DFT-r2SCAN predicts that ThCr2Si2-type BaRh₂As₂ (uniaxial [001] strain of -1%) has an average lateral strain of 0.296 %.

DFT-HSE06 gives Cd3Mg3S2Se4 (P3m1) (-3% uniaxial strain along [11-20]) an average lateral strain of 1.005 %.

r2SCAN+D3(BJ) gives ordered PtSe₁.₂Te₀.₈ (P3̄m1) (uniaxial [11̄00] strain of +1.5%) an average lateral strain of -0.682 %.

DFT-HSE06 gives indium gallium tungsten oxide (InGaWO₆) (P3̄1c) (uniaxial [0001] strain of -0.5%) an average lateral strain of 0.115 %.